First-principles data

SiO2 on Si0.75Ge0.25(110) strained to Si, Ge atom (bonded to 3 Si at 2.42 to 2.69 Å and 1 Ge at 2.48 Å; 2.0 Å from the defect's centre; 6.2 Å into the Si0.75Ge0.25 from the interface) at a Si vacancy (charge -1; spin moment 1 μB; 4.5 Å into the Si0.75Ge0.25 from the interface) in a stack by PBEsol ΔSCF on HSE06 geometries (remark: atoms' shifts narrowly missed their lab check; one small model of the interface; the mean of any spin-split line) → core-level Ge 2p binding-energy shift (relative to the mean line inside the Si0.75Ge0.25 without the defect) -0.28 eV
4H-silicon carbide, complex of O replacing C and B replacing Si, 4H polytype, charge 0, spin 1/2, on the hexagonal site of C and the quasi-cubic site of Si, about Cs symmetry, nucleus: Si with 1 O at 1.85 Å and 3 C at 1.85 to 1.86 Å, 3.6 Å from the atom with the most spin, mean of 2 alike by PBEsol on HSE06 geometries → net spin on the atom (in its Voronoi cell) 0.042 electrons